DFT results

1. Ti$_{2}$ZrO$_{6}$ (P1), (0 1 -1) surface: r2SCAN meta-GGA surface energy 1.23 J m⁻²
2. TaCu$_{3}$Se$_{2}$S$_{2}$ (Cmm2), (0 1 0) surface: r2SCAN meta-GGA surface energy 0.64 J m⁻²
3. Ti4As3 (I-43d), (310) surface: r2SCAN meta-GGA surface energy 1.32 J m⁻²
4. AlAu$_{2}$Sc (Fm-3m), (1 1 1) surface: r2SCAN+rVV10 surface energy 1.51 J m⁻²
5. TaPd$_{23}$Sr$_{8}$O$_{32}$ (Imm2), (0 1 1) surface: r2SCAN meta-GGA surface energy 1.43 J m⁻²
6. V6FeAl (Pm-3), (221) surface: r2SCAN meta-GGA surface energy 2.78 J m⁻²
7. TaSn$_{11}$Pb$_{4}$Te$_{16}$ (Cm), (2 0 -1) surface: r2SCAN+rVV10 surface energy 0.33 J m⁻²
8. SnTiO$_{4}$ (I4$_{1}$md), (1 0 0) surface: r2SCAN meta-GGA surface energy 0.83 J m⁻²